First-principles data

- SrCa2CdO4 [Cmmm]: DFT (r2SCAN) total magnetic moment per atom 0.0 Bohr magnetons per atom
- Rb2ZnSnTe4 [I-42m]: r²SCAN+rVV10 density ρ 5.19 g cm⁻³, energy above the convex hull of competing phases -11 meV atom⁻¹, atomisation energy per atom 2.88 eV per atom
- half-Heusler YPtSb: DFT (r2SCAN) r2SCAN phonon thermal conductivity in the a direction at room temperature from Boltzmann transport theory 4.18 W/(m K), BTE-calculated b-direction phonon thermal conductivity κph at room temperature in r2SCAN 4.18 W/(m K), κL along c at room temperature (r2SCAN-BTE) 4.18 W/(m K), phonon MFP at 50% of cumulative κL at room temperature from the Boltzmann transport equation with r2SCAN 33.3 nm, direction-averaged phonon thermal conductivity of the isotopically pure crystal at room temperature from the Boltzmann transport equation with r2SCAN 4.20 W/(m K), Γ_4ph/Γ_total of heat-carrying phonons at room temperature (r2SCAN, BTE) 6.7 %
- CsK2Ag3As2 [R-3m]: strained cells' stresses (r²SCAN+rVV10) longitudinal modulus used as AMSET input 49 GPa
- MgAg6In2 [P42/mnm, tetragonal]: DFT (r2SCAN) root mean square Fermi velocity 11.44 10⁵ m/s, ħω_p,a 7.10 eV, b-axis plasma energy ħω_p 7.10 eV, c-axis plasma energy ħω_p 6.95 eV
- Hf2ZrC2 [C2/m, monoclinic]: DFT (r2SCAN) incompressibility 174 GPa
- thortveitite (Sc2Si2O7) [C2/m], temperature: 300, mass of: Sc, mass: 114.8: Boltzmann equation in r²SCAN, with Sc's mass set to 114.8 relative coherence contribution to the lattice thermal conductivity at room temperature (BTE, r2SCAN, one element's mass changed) 3.33 %, Γ_4ph/Γ_total of heat-carrying phonons at room temperature (r2SCAN, BTE, mass of one element changed) 13.5 %, κ-weighted median phonon MFP at room temperature with mass substitution on one element (Boltzmann transport, r2SCAN meta-GGA) 52.4 nm, a-axis lattice thermal conductivity κ_lat at room temperature with mass substitution on one element (r2SCAN, phonon BTE) 9.18 W/(m K), κl,b (300 K, BTE, r2SCAN, mass substitution on one element) 7.50 W/(m K), κph ∥ c (300 K, phonon BTE, DFT-r2SCAN, modified mass for one element) 9.15 W/(m K)
- Ta6RhAu [Pm-3, cubic]: Ziman's formula (on r²SCAN's electron-phonon coupling, with PBEsol's spin-orbit correction) temperature coefficient of the phonon-limited resistivity at room temperature (r2SCAN, with any spin-orbit correction) 0.354 % per K
- BaNiO3-type BaZrSe3: r²SCAN+rVV10, from the Fermi surface mean plasma energy ħω_p 0.39 eV
- SrSb3O7 [Pnma, orthorhombic]: DFT (r2SCAN) majority-minus-minority spin polarisation of the current 0.00 %, smallest principal value of the plasma frequency tensor 0.28 eV, largest plasma energy ħω_p along any direction 0.51 eV, ρλ product 428.2 10⁻¹⁶ Ω m², best-axis ρλ product 308.0 10⁻¹⁶ Ω m², ρλ along the worst axis 662.9 10⁻¹⁶ Ω m²
- NaHf4N5 [Immm, orthorhombic]: the Boltzmann equation for a metal (on r²SCAN's electron-phonon coupling, with PBEsol's spin-orbit correction) electron mean free path λ at room temperature (r2SCAN, with any SOC correction) 5.0 nm, phonon-limited electrical resistivity at room temperature 40.71 μΩ-cm, r2SCAN square-wire resistivity ρ (w = 8 nm, T = 300 K, any SOC correction included) 36.9 μΩ-cm, Drude relaxation time at room temperature (r2SCAN, with any spin-orbit correction) 5.9 fs, resistivity anisotropy ρ_max/ρ_min (r2SCAN, with any spin-orbit correction) 6.43, ρph(300 K) along the best-conducting direction (r2SCAN, SOC-corrected where applicable) 28.35 μΩ-cm
- CdTa2O6 [Pbcn]: G0W0 with the Bethe-Salpeter equation (from r²SCAN) theoretical Eg^opt (G0W0+BSE) 4.27 eV, lowest G₀W₀-BSE excitation energy at Q = 0 4.27 eV, theoretical exciton binding energy included in the optical gap 0.36 eV
- BeRh2O4 [Pnma, orthorhombic]: r²SCAN+U density ρ 6.84 g cm⁻³, energy above the convex hull of competing phases -18 meV atom⁻¹
- Rb3ThF7 [Cm, monoclinic]: hybrid DFT (HSE06) theoretical band-gap energy 8.0 eV
- Mg2Si5N8 [Cc, monoclinic]: hybrid DFT (HSE06) theoretical band-gap energy 4.7 eV
- tetragonal BaWO4: hybrid DFT (HSE06) theoretical Eg^dir 6.47 eV, theoretical band gap including spin-orbit coupling 6.37 eV, density ρ 6.29 g cm⁻³, energy above the convex hull of competing phases -113 meV atom⁻¹; vs measured: density 6.4 g/cm³ (tetragonal)
- Lu2C [R-3m]: DFT (r2SCAN) modulus of rigidity (G) 43 GPa, E 110 GPa
- Ni20Zn3B6 [Fm-3m]: DFT (r2SCAN) spectral bandwidth of optical hyperbolicity 0.00 eV, CIELAB chroma 13, L* value 81, a* (+ red, − green) 0.00, yellowness (b*) 13, plasma energy (minimum over polarisation directions) 2.52 eV
- MgCd2S3 [Cmc21, orthorhombic]: r²SCAN+rVV10 r2SCAN phonon thermal conductivity in the a direction at room temperature from Boltzmann transport theory 5.64 W/(m K), BTE-calculated b-direction phonon thermal conductivity κph at room temperature in r2SCAN 6.14 W/(m K), κL along c at room temperature (r2SCAN-BTE) 6.94 W/(m K), phonon MFP at 50% of cumulative κL at room temperature from the Boltzmann transport equation with r2SCAN 148.7 nm, direction-averaged phonon thermal conductivity of the isotopically pure crystal at room temperature from the Boltzmann transport equation with r2SCAN 6.38 W/(m K), Γ_4ph/Γ_total of heat-carrying phonons at room temperature (r2SCAN, BTE) 20.0 %
- Sr6CdSn(BO3)6 [R-3]: r²SCANh, of the electrons alone, at long wavelengths linear birefringence 0.020, RI 1.730
- ScRh2Sn2 [Pmmn, orthorhombic]: r²SCAN, from the Fermi surface mean plasma energy ħω_p 3.80 eV
- Ti2Cr2C3 [R-3m, rhombohedral]: DFT (r2SCAN) density ρ 5.31 g cm⁻³, energy above the convex hull of competing phases 10 meV atom⁻¹, atomisation energy per atom 6.15 eV per atom, N(EF) 0.38 per eV per atom
- Te2O5 [P21, monoclinic]: strained cells' stresses (r²SCAN+rVV10) longitudinal modulus used as AMSET input 118 GPa
- Sr2GeO4 [I4/mmm, tetragonal]: DFT (r2SCAN) mean atomic volume 13 Å³/atom